the gas-phase dissociative electron attachment e⁻ + RuS2 → RuS + S⁻ was studied in ωB97M-V//ωB97X-D3(BJ) (remark: not checked against measurements; unsure, as CCSD(T) disagrees; a ground state's spin is unsure), where its thermochemical threshold energy at 0 K equals 1.27 eV. A C atom (in CH; bonded to H, and to 3 Ir of the surface) of reacted CH2 (split into CH (on Ir) and H (on Ir)) on clean Ir(111) (surface concentration Γ = 0.98 nm⁻²) was studied in RPBE ΔSCF on r2SCAN+rVV10 geometries (remark: not checked against measurements; other products may be lower), where its core-level C 1s binding-energy shift (relative to C bonded to 4 H in gaseous CH4, after adding the adsorbate-free surface's work function) equals -1.72 eV. an adlayer of iPr-dad on Co(0001) (1.33 nm² cell, iPr-dad: 1,4-diisopropyl-1,4-diazabutadiene) was studied in rev-vdW-DF2, where its work function (0.8 per nm²) equals 4.15 eV, its mean Bader charge per adsorbate (0.8 per nm²) equals -0.80 e, its work function (1.5 per nm²) equals 3.59 eV, its mean Bader charge per adsorbate (1.5 per nm²) equals -0.94 e, its work function (2.3 per nm²) equals 3.24 eV and its mean Bader charge per adsorbate (2.3 per nm²) equals -0.98 e. Within HSE06, Zn on Ga's site next to interstitial H in InGaZnO4 (P2/m) (Ga and Zn ordered in rows, charge +1, spin 1/2, about C1 symmetry, nucleus: In with 6 O at 2.15 to 2.24 Å, 4.66 Å from the atom with the most spin) (remark: the isotropic part lacks core polarization) is found to have an isotropic ¹¹⁵In hyperfine coupling a of -23.8 MHz and an axial ¹¹⁵In hyperfine coupling b (A∥ = a + 2b) of 0.48 MHz. Within r2SCAN+rVV10, a surface N atom (bonded to 2 Si, and to C of the adsorbate; 0.3 Å below the adsorbate-free surface's top heavy atom; one of 2 alike) beside intact adsorbed aniline on clean β-Si$_3$N$_4$(0001) slab (surface concentration Γ = 0.67 nm⁻²) (remark: the surface is metastable, as it has a lower form) is found to have a bond length N-Si of 1.70 Å and a bond length N-C (to the adsorbate) of 1.49 Å. An O atom (bonded to 1 In, 1 Ga and 2 Zn; 3.21 Å from the defect) at interstitial H (charge +1; as a hydroxyl; nearest metals Zn at 2.4 Å, Ga at 2.4 Å, Ga at 2.5 Å, Ga at 2.5 Å and Zn at 2.6 Å) in amorphous In-Ga-Zn oxide (In:Ga:Zn = 1:3:6) was studied in HSE06 on r2SCAN geometries (remark: such values missed their lab check; a learned potential made the glass; includes a lasting rearrangement of the glass), where its quadrupole coupling C_Q of ¹⁷O equals -3.42 MHz. Within rev-vdW-DF2, CH$_3$CH(CH$_3$)NH$_2$ on Al-terminated θ-CuAl$_2$(001) is found to have a zero-point energy change on adsorption of 0.06 eV, a net Bader charge on the adsorbate of -0.12 e, a work function change on adsorption (one adsorbate per 1.46 nm²) of -0.70 eV and a highest harmonic wavenumber of the adsorbate of 3334 cm-1. the reaction Ru(Me-amd)(CO)2* → Ru(Me-amd)(CO)* + CO* on Ru(10-15) (Me-amd: N,N'-dimethylacetamidinate) was studied in r2SCAN+rVV10//rev-vdW-DF2 (remark: this method puts whole depositions too far uphill), where its reaction energy (each species adsorbed separately) equals -0.22 eV.